Simulation summary

compound	theory	energy per unit interface area [J m-2]
Pd deposited on β-Ga₂O₃(001)	r²SCAN	1.77
Pt₃Zn deposited on c-BN(001)	r²SCAN	4.18
Zr₂Co deposited on 3C-SiC(110)	r²SCAN	0.98
TiSi deposited on β-Ga₂O₃(010)	r²SCAN	-0.61
Au3Cu on 4H-SiC(0001)	r²SCAN	1.27
Gd₃Si₅ deposited on AlP(001)	r²SCAN	0.43
LaSi₂ deposited on InAlAs₂(110)	r²SCAN	-0.15
Ti₅Si₃ deposited on ZnO(101̄0)	r²SCAN	-0.22